DFT results

TiN (Fm-3m) (in compression along [110], other stresses relaxed) was studied in RPBE (remark: past the first instability in r2SCAN), where its true compressive stress (at 20% compressive strain) equals 116.0 GPa, its true compressive stress (at 22% compressive strain) equals 123.0 GPa, its true compressive stress (at 23% compressive strain) equals 124.5 GPa, its true compressive stress (at 24% compressive strain) equals 125.9 GPa, its true compressive stress (at 25.2% compressive strain) equals 129.1 GPa and its true compressive stress (at 26% compressive strain) equals 128.0 GPa.
Within RPBE, Ru (P63/mmc) (in compression along [10-10], other stresses relaxed) is found to have a true compressive stress (at 0.8% compressive strain) of 3.77 GPa, a true compressive stress (at 2% compressive strain) of 9.79 GPa, a true compressive stress (at 4% compressive strain) of 20.8 GPa, a true compressive stress (at 6% compressive strain) of 32.7 GPa, a true compressive stress (at 8% compressive strain) of 44.9 GPa and a true compressive stress (at 10% compressive strain) of 55.5 GPa.
Within PBEsol, CoSi2 (Fm-3m, cubic) (fluorite structure, uniaxial compression along [110], other stress components relaxed) (remark: past the first instability in r2SCAN) is found to have a true compressive stress (at 16% compressive strain) of 15.8 GPa, a true compressive stress (at 18% compressive strain) of 18.3 GPa, a true compressive stress (at 19% compressive strain) of 19.7 GPa, a true compressive stress (at 20% compressive strain) of 19.2 GPa, a true compressive stress (at 20.5% compressive strain) of 18.2 GPa and a true compressive stress (at 21% compressive strain) of 16.3 GPa.
NTa (P-6m2, hexagonal) (WC structure, under uniaxial compressive stress along [2-1-10]) was studied in r2SCAN, where its true compressive stress (at 12% compressive strain) equals 111.9 GPa, its true compressive stress (at 14% compressive strain) equals 139.4 GPa, its true compressive stress (at 16% compressive strain) equals 169.2 GPa, its true compressive stress (at 18% compressive strain) equals 203.3 GPa and its true compressive stress (at 20% compressive strain) equals 239.6 GPa.
Cu (Fm-3m) (in compression along [100], other stresses relaxed) was studied in r2SCAN, where its true compressive stress (at 0.8% compressive strain) equals 0.63 GPa, its true compressive stress (at 2% compressive strain) equals 1.48 GPa, its true compressive stress (at 4% compressive strain) equals 2.59 GPa, its true compressive stress (at 6% compressive strain) equals 3.33 GPa, its true compressive stress (at 7% compressive strain) equals 3.58 GPa and its true compressive stress (at 7.5% compressive strain) equals 3.63 GPa.
Within RPBE, Rh (Fm-3m) (in compression along [111], other stresses relaxed) (remark: past the first instability in r2SCAN) is found to have a true compressive stress (at 18% compressive strain) of 48.1 GPa.
Within r2SCAN, MoSi2 (I4/mmm) (C11b structure, in compression along [110], other stresses relaxed) is found to have a true compressive stress (at 0.8% compressive strain) of 3.71 GPa, a true compressive stress (at 2% compressive strain) of 9.59 GPa, a true compressive stress (at 4% compressive strain) of 20.3 GPa, a true compressive stress (at 6% compressive strain) of 32.1 GPa, a true compressive stress (at 8% compressive strain) of 44.7 GPa and a true compressive stress (at 10% compressive strain) of 57.9 GPa.
NiSi (Pnma) (MnP-type structure, axes b < a < c, in compression along [010], other stresses relaxed) was studied in RPBE (remark: not well converged with the k-mesh, so an early peak may not be real), where its true compressive stress (at 4% compressive strain) equals 1.63 GPa, its true compressive stress (at 4.5% compressive strain) equals 1.56 GPa, its true compressive stress (at 5% compressive strain) equals 1.58 GPa, its true compressive stress (at 5.5% compressive strain) equals 1.59 GPa, its true compressive stress (at 6% compressive strain) equals 1.71 GPa and its true compressive stress (at 8% compressive strain) equals 2.43 GPa.
Within PBEsol, Mo (Im-3m, cubic) (under [111] uniaxial compressive stress) is found to have a true compressive stress (at 0.8% compressive strain) of 2.38 GPa, a true compressive stress (at 2% compressive strain) of 6.29 GPa, a true compressive stress (at 4% compressive strain) of 13.5 GPa, a true compressive stress (at 6% compressive strain) of 22.2 GPa, a true compressive stress (at 8% compressive strain) of 32.7 GPa and a true compressive stress (at 10% compressive strain) of 45.4 GPa.
Ga2O3 (C2/m, monoclinic) (β-Ga₂O₃-type cell with a longest and b shortest, β = 104°, compressive strain applied along [100], otherwise stress-free) was studied in PBEsol, where its true compressive stress (at 7.5% compressive strain) equals 7.56 GPa, its true compressive stress (at 8% compressive strain) equals 7.67 GPa, its true compressive stress (at 8.5% compressive strain) equals 7.72 GPa and its true compressive stress (at 10% compressive strain) equals 7.46 GPa.
Within r2SCAN, C (Fd-3m, cubic) (under [111] uniaxial compressive stress) is found to have a true compressive stress (at 12% compressive strain) of 204.2 GPa, a true compressive stress (at 14% compressive strain) of 248.9 GPa, a true compressive stress (at 16% compressive strain) of 296.5 GPa, a true compressive stress (at 18% compressive strain) of 346.7 GPa, a true compressive stress (at 20% compressive strain) of 398.7 GPa and a true compressive stress (at 22% compressive strain) of 451.5 GPa.
Within RPBE, O2Si (P3_121, trigonal) (alpha-quartz, compressed in the [0001] direction with the remaining stresses relaxed to zero) is found to have a true compressive stress (at 12% compressive strain) of 10.4 GPa.
Ge (Fd-3m, cubic) (under [100] uniaxial compressive stress) was studied in r2SCAN, where its true compressive stress (at 12% compressive strain) equals 9.04 GPa, its true compressive stress (at 14% compressive strain) equals 9.61 GPa, its true compressive stress (at 16% compressive strain) equals 9.84 GPa, its true compressive stress (at 18% compressive strain) equals 10.0 GPa, its true compressive stress (at 20% compressive strain) equals 9.96 GPa and its true compressive stress (at 22% compressive strain) equals 9.72 GPa.
Co (P6_3/mmc, hexagonal) (under [10-10] uniaxial compressive stress) was studied in PBEsol, where its true compressive stress (at 0.8% compressive strain) equals 2.61 GPa, its true compressive stress (at 2% compressive strain) equals 6.57 GPa, its true compressive stress (at 4% compressive strain) equals 13.2 GPa, its true compressive stress (at 6% compressive strain) equals 19.6 GPa, its true compressive stress (at 8% compressive strain) equals 23.8 GPa and its true compressive stress (at 8.4% compressive strain) equals 24.0 GPa.